When F at an interstitial site in TaC (tantalum(IV) carbide) (space group Fm-3m, no. 225) (F pushes one C aside and takes its lattice position, HF/H2 atmosphere at 1 bar of each gas, barring compound formation) is calculated with r2SCAN+rVV10 on rescaled r2SCAN geometries (remark: not checked against measurements), the log₁₀ ceq (dissolved F atoms per host atom, T = 100 °C) is -75.4, the log₁₀ ceq (dissolved F atoms per host atom, T = 400 °C) is -43.4 and the log₁₀ ceq (dissolved F atoms per host atom, T = 800 °C) is -28.4.